formula, method, remark, result
"loss of one H atom from adsorbed CCC(CH3)CO to the Ru(10-15) surface, leaving CCC(CH2)CO* and H*", harmonic transition-state theory on RPBE//rev-vdW-DF2, -, "lg(k_fwd/s⁻¹) at 200 °C 2.6; lg(k_fwd/s⁻¹) at 300 °C 4.3; lg(k_fwd/s⁻¹) at 400 °C 5.6; log₁₀(k_−1/s⁻¹), reverse step, per site with θ = 1 for each reacting adsorbate, T = 300 °C 5.9"
reaction TiF4* + SiH3* → TiF3* + SiH3F* on Si-terminated C49-TiSi2(021) (axes a < c < b), harmonic transition-state theory on r2SCAN+rVV10//rev-vdW-DF2, "the same calculation in rev-vdW-DF2 missed its lab check on barriers; only an estimate, as no saddle converged; further bonds break past the saddle", "lg(kf/s⁻¹) at 200 °C, site-normalised, unit coverages 6.6; lg(kf/s⁻¹) at 300 °C, site-normalised, unit coverages 7.4; lg(kf/s⁻¹) at 400 °C, site-normalised, unit coverages 7.9"